[PBEsol] Rb2NaHgF6 in I4/m, Cs substituting for Rb, 25% Cs (remark: doubtful: the average over energy may be far from the value at the Fermi level itself, and can even change the other way): D(E) averaged from about 0.4 eV below to about 0.4 eV above E_F = 0.504 states/eV per atom
[PBEsol] ordered Rb0.5K0.5Mg3CdP3 in Fmm2: effective mass of electrons = 0.39 m₀
[r2SCAN] Ta5Sn in Cmmm: D(E) averaged from about 0.2 eV below to about 0.2 eV above E_F = 0.626 states/eV per atom
[HSE06] Au7Cu2 in P-62m, neutral B_{i} center, in the gold-rich limit, using a cell of 27 atoms (remark: doubtful: it includes the strain energy of another functional's geometry): ΔE_f = 1.60 eV
[HISS+SOC] (101)-oriented TaRh surface in P4/mmm, film 9.1 angstroms in thickness: calculated bandgap energy = 0.00 eV; vs experiment: bulk TaRh (phase not stated): band gap 0 eV (a metal, no gap)
[HSE06] (110)-oriented Zr3Mn2Au surface in P4/mmm, film 4.5 angstroms in thickness: workfunction = 3.36 eV
[HSE06+SOC] CsMnBiCl6 in P312: calculated max. energy gap near E_F = 3.788 eV, calculated E_gap (HOMO-LUMO) = 3.788 eV, largest on-site spin moment = 4.575 μ_B, largest single-atom μ_orb (magnitude) = 0.001 μ_B
[PBEsol] (010)-oriented BaSnCuSe3 surface in P2_1/m, film 8.3 angstroms in thickness (remark: doubtful: the cells may differ in a second way, such as a distortion that only some of them made, so their differences needn't come from the stated change): surface formation energy = 0.41 J m⁻²